Computed values

According to HSE06-D3(BJ)//r2SCAN+rVV10, the reaction PH3(g) → PH2* + H* (dissociative adsorption; PH2 goes to the Ga atom and H to the N atom) at two bonded surface atoms (bare Ga and bare N) on GaN(10-10) clean surface (1.32 nm² cell) (remark: r2SCAN+rVV10 missed its lab check on barriers) has an E_a (relative to the adsorbed state) of 0.87 eV, a transition-state energy relative to the separated reactants of -0.26 eV and an E_a,rev of 2.29 eV.
At the harmonic transition-state theory on rev-vdW-DF2 level, the reaction Co(CH3N(CH3)CH2CHN(CH3)CH3)Cl* → CoCl* + CH3N(CH3)CH2CHN(CH3)CH3* on Co(0001) (remark: this method missed its lab check on barriers; an earlier saddle may be higher) shows a log10(k_1/s⁻¹), forward step, T = 200 °C of 5.3, a log10(k_1/s⁻¹), forward step, T = 300 °C of 6.7 and a log10(k_1/s⁻¹), forward step, T = 400 °C of 7.7.
At the PBEsol ΔSCF on r2SCAN+rVV10 geometries level, a C atom (bonded to 3 H and C; one of 2 alike) of intact adsorbed AlMe2(OiPr) on clean Ge(100)-p(2×2) with buckled dimers (coverage 0.78 per nm²) (remark: its lab check passed, but had no case like this) shows a C 1s core ionization energy (relative to the vacuum level of the surface with no adsorbate, calibrated using one experimental peak) of 289.40 eV.
At the r2SCAN molecular dynamics level, the recoil ejection of Hf from the surface of hydroxylated monoclinic HfO2(-111), with 2.3 terminal OH, 2.3 bridging OH and 2.3 H2O per nm² (kick along the outward normal to the Hf atom, which has 6 Hf-O bonds to the surface and lies 2.31 Å below the highest atom, 1.31 nm² cell at 0 K, one trajectory after a recoil of 20.85 eV, the departing fragment being the kicked atoms with any ligands that hung on them, less any that have broken away) (remark: may be off, as the trajectory didn't conserve energy well) shows a F_restore on the departing fragment, t = 11.8 fs of 7.15 eV/Å, a F_restore on the departing fragment, t = 23.8 fs of 8.19 eV/Å, a F_restore on the departing fragment, t = 35.8 fs of 7.54 eV/Å, a F_restore on the departing fragment, t = 52.3 fs of 4.44 eV/Å, a F_restore on the departing fragment, t = 70.3 fs of 5.41 eV/Å and a F_restore on the departing fragment, t = 94.3 fs of 3.16 eV/Å.
According to rev-vdW-DF2, the reaction MoI* + H* → Mo* + HI* on Mo/Si-terminated tetragonal MoSi2(110) (remark: this method puts whole depositions too far uphill) has a reaction energy with each species adsorbed separately of 1.76 eV.
At the r2SCAN level, a vacancy of Cu next to interstitial H in Cu2O in Pn-3m (charge 0, C3v symmetry, local vibrational mode: the 4th highest of 5, mostly of atoms other than the defect's H, 2-fold degenerate, in a phonon gap) (remark: may depend on the cell's size and k-points) shows a squared amplitude of the normalised mass-weighted eigenvector on one O atom at a distance of 1.03 Å from the defect H of 0.61, a fraction of the mode's kinetic energy on a nearby O atom (largest contribution among 4 such atoms) of 0.08, a normalized kinetic energy distribution (KED) weight of the O atom contributing 2nd most to the mode out of 4 nearby of 0.06, a squared amplitude of the normalized mass-weighted eigenvector on a nearby O atom (3rd largest value among 4 such atoms) of 0.06, a squared amplitude of the normalised mass-weighted eigenvector on a nearby O atom (4th largest value among 4 such atoms) of 0.03 and a fractional contribution of the defect's hydrogen atom to the kinetic energy of the mode of 0.03.
At the HSE06 level, Mg on In's site next to a vacancy of In in bixbyite In2O3 in Ia-3 (on the In site with 6 O neighbours at a mean 2.18 Å and the In site with 6 O neighbours at a mean 2.19 Å, net spin 0 μB at charge -2 and 1 μB at charge -3, in a metastable form at charge -2) (remark: one charge is never the lowest (negative U); a lower electronic state was found; the pair isn't bound at some charges; one vibration describes it poorly; such values missed their lab check) shows a Huang–Rhys factor S for relaxation in charge state -2 from the geometry of charge state -3 of 44, an effective phonon energy at charge -2, -2/-3 configuration coordinate of 56 meV and an effective phonon energy at charge -3, -2/-3 configuration coordinate of 33 meV.
At the PBEsol level, the band of the bend of OH bonded to Ga (one mode per cell) at the reacting site after the step O-SiH2(NHtBu)* + H2O → O-SiH2(OH)* + tBuNH2 (earlier: SiH2(NHtBu)2 binds at O-H and loses NHtBu as tBuNH2) on a-InGaZnO4 (6.9 OH/nm²) (1.2 nm² cell) (remark: not checked against measurements; one small patch, and a learned potential made the glass; the product may have lower forms) shows an infrared intensity I_⊥ (per cell, field perpendicular to the surface plane) of 8.4 km/mol.
At the HISS level, a Si dangling bond (backed by two Si and one Ge) near the interface of SiO2 on Si0.75Ge0.25(110) strained to Si (0.8 Å into the Si0.75Ge0.25 from interface 2, total charge 0, reaction: Si-H → bare Si + H in a nearby bond) (remark: one path at one site in one model; more than one step, with one saddle converged; the same calculation in HSE06 missed its lab check) shows an activation barrier in the forward direction of 3.01 eV.
At the ωB97M-V/C-PCM//B3LYP-D4 level, the aqueous cleavage of the Zr-O bond of ZrF3-OSi(OH)3 (a cluster model of a silicate of Zr) by acid hydrolysis with H3O⁺ (3 further explicit waters, etchant at 1 mol/L, hydrolysis) (remark: this method missed its lab check; B3LYP-D4 and ωB97M-V disagree, so the saddle may be misplaced; the metal has fewer neighbors than in many solids, so may react far more easily than its film; the metal may hold too few waters; ωB97M-V's barriers on metals are below measured ones; forms with a further bridge, which can be much lower, were left out) shows a free energy of activation ΔG_act (25 °C, max. rise from reactants or any prior minimum) of 0.0 kJ mol⁻¹ and a log10 of the Eyring rate constant per bond (s⁻¹) at 25 °C and 1 M etchant of 12.8.
At the r2SCAN+rVV10 level, polar orthorhombic (Pca21) Hf0.5Zr0.5O2 with Ba on 6.25% of the cation sites and Nb on 12.5% of the cation sites (stress-free, one quasi-random Hf13Zr13Nb4Ba2O64 cell) (remark: not checked against measurements) shows a unit-cell edge length a of 5.289 Å, a b lattice parameter of 5.078 Å and a cell parameter c of 5.087 Å.
At the HSE06-D3(BJ)//r2SCAN+rVV10 level, the reaction Zr(NMe2)4 → Zr(NMe2)3* + NMe2* (dissociative adsorption) on bare (10-10) surface of wurtzite ZnO (1.34 nm² cell) (remark: r2SCAN+rVV10 missed its lab check on barriers; a higher saddle may lie on the way; crowded by its periodic images; the saddle covers only a later part of the step; the saddle covers only part of the step) shows an E_a,rev of 0.07 eV.